Calculated properties

r²SCAN+rVV10 predicts that F-43m SiC(110) on Pm-3m Sr3BiN(110) has an interface separation energy of 1.91 J/m2, a shortest film–substrate distance of 1.72 Å and a potential step due to the interface dipole of 4.02 eV.